r2SCAN+rVV10 predicts that Nb on W's site beside C on S's site in free-standing monolayer 2H-WS2 has a preferred charge state when the Fermi level lies at the middle of the band gap of -1 e.
DFT-r2SCAN gives ordered Sc-for-Al substitution (1 per 8 Al sites) in AlN [P63mc] (wurtzite phase, neutral Al7ScN8 cell with P3m1 symmetry) (remark: good to about 1 Å³) a volume difference from the pure host crystal per scandium atom of 7.2 Å3.
PBEsol on r2SCAN geometries predicts that vacancy-mediated migration of gallium in AlTiN2 [I41/amd] (alloy with ordered site occupancy, diffusing atom at a N lattice site, forming a pair with a missing N atom) (remark: not checked against measurements) has an impurity–vacancy binding energy (positive if attractive) of 0.78 eV.
LAK on r2SCAN geometries gives an O atom (bonded to 1 In and 2 Ga; 2.54 Å from the defect) at an O vacancy (charge +2; the missing O was bonded to 1 In, 2 Ga and 1 Zn; nearest metals In at 2.1 Å, Zn at 2.3 Å, Ga at 2.4 Å, Ga at 2.4 Å and In at 2.8 Å) in amorphous oxide with a metal composition of In:Ga:Zn = 1:3:2 (remark: such values missed their lab check; a learned potential made the glass) a ¹⁷O quadrupolar coupling constant C_Q of 3.79 MHz.
DFT-r2SCAN predicts that a-SiO2 of ordinary density, built by bond switching, containing one interstitial Mo atom (net charge +3, mean of per-cell minimum-energy sites) (remark: this method missed its lab check; the glass is a bond-switching model) has a separation of the molybdenum atom from its closest neighbor of 2.05 angstrom.
HSE06 on r2SCAN geometries predicts that an O atom (neighbours Zn at 1.94 Å (which has 4 O), Zn at 2.00 Å (3 O), Zn at 2.00 Å (4 O), Zn at 2.13 Å (4 O); 2.59 Å from the defect) at an O vacancy (charge 0; the missing O was bonded to 4 Zn; nearest metals Zn at 1.6 Å, Zn at 1.8 Å, Zn at 1.9 Å, Zn at 2.1 Å and Zn at 3.5 Å) in amorphous InZnO_x (In/Zn = 1/3) (remark: such values missed their lab check; a learned potential made the glass) has a ¹⁷O quadrupolar coupling constant C_Q of -2.08 MHz and an electric-field-gradient (EFG) asymmetry η of 0.30.
DFT-HSE06 predicts that the strontium-strontium pair (Sr_La–Sr_La) in rhombohedral AlLaO3 (most stable geometry for each charge state) (remark: rough, as the host's stress is far from linear; the pair may not be bound; depends on the cell's size; not checked against measurements) has a CTL (0/-2) referenced to the valence band edge, cell volume changed hydrostatically by -1.5% of 0.352 eV, a CTL (0/-2) referenced to the valence band edge, cell volume changed hydrostatically by +1.5% of 0.438 eV, a (0/-2) charge transition level above the VBM at -1% strain under uniaxial stress along [100], most favorable defect orientation of 0.304 eV and a (0/-2) charge transition level above the VBM at +1% strain under uniaxial stress along [100], most favorable defect orientation of 0.382 eV.
PBE0-D3(BJ)//ωB97X-D3(BJ) predicts that gaseous PtO(acac)2 (acac: acetylacetonate) has a relative energy of the triplet state (singlet taken as zero) of 1.6 kJ/mol.